When Al₆Sr₂O₁₁ (#58) is calculated with r2SCAN meta-GGA, the total magnetic moment per atom is 0.00 Bohr magnetons per atom.
We ran r²SCAN+rVV10 on the SnPt₂Y (101̄6) surface (#194) and found that its surface energy per unit area is 1.64 J m⁻².
We ran B3LYP on Y₄In₃GaAs₈O₃₂ (#121) and found that its heat of formation is -1.96 eV/atom.
We ran r2SCAN meta-GGA on Mg₆SeS₅ (#12) and found that its heat of formation is -1.63 eV/atom.